{"compound": "free-standing (101) slab of monoclinic (P21/c) ZrO2 with 7 cation layers", "system": "nothing adsorbed on either face", "method": "one-shot HSE06 on r²SCAN+rVV10 orbitals and geometries", "remark": "not checked against measurements", "surface energy (mean of both faces) [J/m²]": 1.6, "energy relative to the bulk monoclinic (P21/c) phase [meV per cation]": 582.1}
{"compound": "lead (Pb)", "space_group": "Fm-3m, No. 225", "system": "(332) slab, vicinal to (111), no surface reconstruction", "measured": "Pb (Fm-3m): mean surface energy = 0.62 J/m² (high temperature, printed temperature unit doubtful)", "method": "PBEsol", "remark": "not checked against measurements", "surface energy [J/m²]": 0.4}